Computed values

Crystal & System & Functional & Result \\
\hline
antipolar orthorhombic (Pbca) HfO2 with Ti on 37.5% of the cation sites & stress-free, one quasi-random Hf20Ti12O64 cell & r2SCAN+rVV10 & mean Bader charge of Ti 2.35 e; mean Bader charge of Hf 2.72 e; mean Bader charge of O -1.29 e \\
titanium-doped Hf$_{0.5}$Zr$_{0.5}$O$_{2}$, orthorhombic, space group Pbcn (No. 60), 9.38% cation-site doping & 0 GPa, Zr$_{15}$Hf$_{14}$Ti$_{3}$O$_{64}$ quasirandom supercell, single configuration & r2SCAN+rVV10 & mean Bader charge of Ti 2.38 e; mean Bader charge of Hf 2.73 e; mean Bader charge of Zr 2.70 e; mean Bader charge of O -1.34 e \\